Simulation summary

1. fcc Cu(100) with a thin SiC capping layer generated by melt-quench, surface cell of 102 Å², layer of 45 atoms/nm², ensemble average over 2 samples: PBEsol + Boltzmann transport (remark: the same calculation in r2SCAN missed its lab check; a learned potential made the layer) 1 - p (0 for a specular surface) 0.966, Δρ·d per surface, thick-film limit 11.08 μΩ cm nm
2. Al-terminated CsCl-type RuAl(100) roughened by a half-monolayer strip of its own atoms between two straight steps, terraces ~14.9 Å wide, 89 Å² lateral cell: LAK + Boltzmann transport (remark: the same calculation in r2SCAN missed its lab check on pure metals) 1 - p (0 for a specular surface) 0.255, ⟨Δρ·d⟩ per surface, average over current directions, thick film 2.10 μΩ cm nm, surface-induced resistivity increment times thickness, Δρs·d, per surface (thick film, step-parallel transport along [010]) 0.55 μΩ cm nm, product of film thickness and extra resistivity from each surface of a thick film, in the [001] direction across the step edges 3.61 μΩ cm nm
3. hcp Ru(0001) with an O coverage of 7.9 atoms/nm², randomly deposited and annealed, sample-averaged (N = 2), 101 Å² surface area per cell: r2SCAN + Boltzmann transport (remark: this method missed its lab check) 1 - p (0 for a specular surface) 0.791, Δρ·d per surface, thick-film limit 5.66 μΩ cm nm
4. Si-terminated MnP-type NiSi(001) under a thin melt-quenched TiN layer, layer of 45 atoms per nm², mean of 2 samples, cut with its top layer 0.59 Å above the next (Ni) layer, 103 Å² surface cell: PBEsol + Boltzmann transport (remark: the same calculation in r2SCAN missed its lab check on pure metals; a learned potential made the layer; the bare face reconstructs in this cell; so thin a layer can crystallize, which makes the result depend on the cell) 1 - p (0 for a specular surface) 0.685, ⟨Δρ·d⟩ per surface, average over current directions, thick film 11.89 μΩ cm nm, (ρ − ρ_bulk)·d per surface of a thick film, current parallel to [010] 16.37 μΩ cm nm, (ρ − ρ_bulk)·d per surface of a thick film, current parallel to [100] 7.40 μΩ cm nm
5. thin melt-quenched Ru film on CsCl-structured RuAl(110), surface cell of 101 Å², layer of 32 atoms/nm², ensemble average over 2 samples: LAK + Boltzmann transport (remark: the same calculation in r2SCAN missed its lab check on pure metals; a learned potential made the layer; so thin a layer can crystallize, which makes the result depend on the cell) 1 - p (0 for a specular surface) 0.574, ⟨Δρ·d⟩ per surface, average over current directions, thick film 6.28 μΩ cm nm, (ρ − ρ_bulk)·d per surface of a thick film, current parallel to [001] 2.50 μΩ cm nm, (ρ − ρ_bulk)·d per surface of a thick film, current parallel to [1-10] 10.07 μΩ cm nm
6. bcc W(100) under a thin melt-quenched Ta layer, layer of 30 atoms per nm², mean of 2 samples, 161 Å² surface cell: r2SCAN + Boltzmann transport (remark: this method missed its lab check; a learned potential made the layer; the bare face reconstructs in this cell; so thin a layer can crystallize, which makes the result depend on the cell; the samples are probably one ordered structure) 1 - p (0 for a specular surface) 0.602, Δρ·d per surface, thick-film limit 11.70 μΩ cm nm
7. Mo/Si-terminated A15 Mo3Si(100) under a thin melt-quenched Al2O3 layer, surface cell of 95 Å², layer of 52 atoms/nm², ensemble average over 2 samples: LAK + Boltzmann transport (remark: the same calculation in r2SCAN missed its lab check on pure metals; a learned potential made the layer) 1 - p (0 for a specular surface) 0.536, ⟨Δρ·d⟩ per surface, average over current directions, thick film 10.80 μΩ cm nm, Δρ·d per surface (thick-film limit, current along the less resistive of two orthogonal surface axes) 10.78 μΩ cm nm, excess resistivity–thickness product per surface of a thick film for transport along the more resistive of two orthogonal surface directions 10.82 μΩ cm nm
8. Ru-capped fcc Cu(110) (thin cap, melt-quenched), surface cell of 108 Å², layer of 30 atoms/nm², ensemble average over 2 samples: PBEsol + Boltzmann transport (remark: the same calculation in r2SCAN missed its lab check; a learned potential made the layer; so thin a layer can crystallize, which makes the result depend on the cell) 1 - p (0 for a specular surface) 0.820, ⟨Δρ·d⟩ per surface, average over current directions, thick film 10.75 μΩ cm nm, (ρ − ρ_bulk)·d per surface of a thick film, current parallel to [1-10] 10.49 μΩ cm nm, (ρ − ρ_bulk)·d per surface of a thick film, current parallel to [001] 11.00 μΩ cm nm
9. MnP-type NiSi(010) with one adsorbed C atom per cell, 114 Å² surface cell: r2SCAN + Boltzmann transport (remark: this method missed its lab check on pure metals) 1 - p (0 for a specular surface) 0.795, ⟨Δρ·d⟩ per surface, average over current directions, thick film 17.23 μΩ cm nm, (ρ − ρ_bulk)·d per surface of a thick film, current parallel to [100] 13.83 μΩ cm nm, (ρ − ρ_bulk)·d per surface of a thick film, current parallel to [001] 20.64 μΩ cm nm, diffuse electron scattering cross section per defect 45.7 Å², resistivity-thickness product increment from surface defects, per unit areal density (1 nm⁻²), referenced to the clean surface 9.92 μΩ cm nm
10. F deposited randomly on bcc W(110) to an areal density of 7.9 atoms nm⁻² and annealed, sample-averaged (N = 2), 114 Å² surface area per cell: LAK + Boltzmann transport (remark: the same calculation in r2SCAN missed its lab check) 1 - p (0 for a specular surface) 0.456, ⟨Δρ·d⟩ per surface, average over current directions, thick film 7.44 μΩ cm nm, (ρ − ρ_bulk)·d per surface of a thick film, current parallel to [001] 8.83 μΩ cm nm, (ρ − ρ_bulk)·d per surface of a thick film, current parallel to [1-10] 6.05 μΩ cm nm
11. RhAl (CsCl-type) (110) plane, no roughness or adsorbates, primitive in-plane cell: LAK + Boltzmann transport (remark: the same calculation in r2SCAN missed its lab check on pure metals) 1 - p (0 for a specular surface) 0.093, ⟨Δρ·d⟩ per surface, average over current directions, thick film 2.71 μΩ cm nm, (ρ − ρ_bulk)·d per surface of a thick film, current parallel to [001] 1.58 μΩ cm nm, (ρ − ρ_bulk)·d per surface of a thick film, current parallel to [1-10] 3.83 μΩ cm nm, complement of the specularity parameter, 1 - p, before structural relaxation (0 for specular scattering) 0.083, excess resistivity × film thickness per surface, thick-film limit, assuming completely diffuse surface scattering 29.29 μΩ cm nm
12. Si-terminated fluorite NiSi2(111) with 8.0 O atoms per nm², deposited at random and annealed, mean of 2 samples, cut with its top layer 0.78 Å above the next (Ni) layer, 151 Å² surface cell: r2SCAN + Boltzmann transport (remark: this method missed its lab check on pure metals) 1 - p (0 for a specular surface) 0.747, Δρ·d per surface, thick-film limit 22.65 μΩ cm nm